Computed values

With LAK on r²SCAN geometries, we obtain for an O vacancy (charge +1; the missing O was bonded to 1 In and 2 Ga; nearest metals Ga at 1.7 Å, In at 1.9 Å, Ga at 2.6 Å, Ga at 3.3 Å and In at 3.4 Å) in amorphous In-Ga-O with In:Ga = 1:1 (remark: not checked against measurements; a learned potential made the glass; this form is never the stable one in HSE06) a standard deviation of the whole ESR pattern from In, Ga and H hyperfine splittings of 206.1 mT, a standard deviation of the whole ESR pattern from In, Ga and H hyperfine splittings (without the nucleus that adds most) of 32.4 mT and a participation ratio of the spin (as a share of a cell of about 180 atoms) of 0.045.
With RPBE//rev-vdW-DF2, we obtain for the elementary step CH₃NCH₂* → CH₃NCH* + H* at the N/Ti-terminated (100) surface of TiN an activation barrier from the adsorbed reactant of 1.29 eV and an energy of the transition state relative to the gas-phase reactant of 1.02 eV.
With ωB97M(2)//PBE0-D3(BJ), we obtain for the gas-phase reaction [BaMe2]2 → 2 BaMe2 (remark: not checked against measurements) a dissociation enthalpy at 298 K of 211.3 kJ/mol.
With ωB97M-V//ωB97X-D3(BJ), we obtain for the dissociation of TeF₂ into TeF and F in the gas phase (remark: not checked against measurements) a bond dissociation energy at 0 K of 3.62 eV.